Computed values

Crystal; Symmetry; Case; Theory; Result
SrVO5SeF; Pbca; vanadium-site nickel; HSE; "(2-/3-) CTL above the VBM 4.02 eV; (2-/3-) CTL below the CBM 0.47 eV"
cubic Ti3Zn2O8; -; zinc-site lithium, under the most favorable growth conditions for the defect; r2SCAN with HSE06 band edges; formation energy with the Fermi level at midgap 0.64 eV